First-principles data

formula & space group & theory & transverse acoustic velocity v$_{T}$ in polycrystalline form [km s⁻¹] & Debye temperature from elastic constants [K] \\
\hline
LiTa2NbO8 & Cm & DFT-PBEsol & 2.867 & 403.9 \\
Fe$_{2}$Rh$_{6}$AlGa$_{3}$ & No. 107 & PET-OMat-S (machine-learned potential) & 2.757 & 383.7 \\
TaMoCuPt & No. 47 & DFT-PBEsol & 2.390 & 325.9 \\
Ba$_{4}$RhAsCl$_{2}$ & No. 10 & DFT-PBEsol & 1.822 & 187.5 \\
ZnHgSe$_{2}$ & No. 8 & Stillinger-Weber (force field) & 1.795 & 204.1 \\
Al$_{3}$AsSb$_{2}$ & No. 186 & DFT-PBEsol & 2.726 & 301.4 \\
MgZnGe$_{2}$As$_{4}$ & No. 82 & DFT (LDA) & 2.583 & 301.5 \\
Y$_{2}$RuSi & No. 38 & DFT-HSE06 & 2.454 & 293.6 \\
Cs$_{2}$AcLaSeS$_{3}$ & No. 6 & DFT-PBEsol & 1.994 & 204.9 \\
Co4Ni5 & I4/mmm & DFT-PBEsol & 3.588 & 545.9 \\
Pb$_{2}$SbAsO$_{4}$I$_{2}$ & No. 38 & DFT-PBEsol & 1.303 & 159.2 \\
La$_{2}$CrNiO$_{6}$ & No. 148 & DFT-PBEsol & 2.889 & 430.7 \\
Ag$_{2}$SiS$_{3}$ & No. 36 & DFT (LDA) & 2.017 & 249.9 \\
Sn$_{5}$Pb$_{3}$O$_{12}$ & No. 1 & DFT-PBEsol & 2.257 & 306.6 \\
Zr$_{8}$Fe$_{3}$Ge & No. 89 & DFT-PBEsol & 1.870 & 238.8 \\
Ga3P2Sb & Imm2 & DFT-r2SCAN & 3.188 & 370.7 \\
Ta$_{2}$FeCoNi$_{4}$ & No. 65 & EAM (force field) & 2.522 & 368.2 \\
In$_{3}$Ga$_{5}$P$_{8}$ & No. 156 & DFT-PBEsol & 3.067 & 362.3 \\
AgHg$_{2}$InTeSe$_{3}$ & No. 8 & DFT-PBEsol & 1.423 & 154.7 \\
Hf$_{2}$Nb$_{3}$V$_{3}$S$_{12}$ & No. 1 & HSE03 & 2.800 & 337.5 \\
Ti3Ta2NbMn3Ru3 & Cmm2 & PET-OMat-S (machine-learned potential) & 3.102 & 422.2 \\
YAgTe$_{2}$ & No. 10 & DFT-PBEsol & 1.664 & 178.7 \\
ZrRhPdAu & No. 47 & DFT-PBEsol & 2.732 & 360.9 \\
Fr2K4I4BrCl & Cm & DFT-PBEsol & 1.226 & 115.2 \\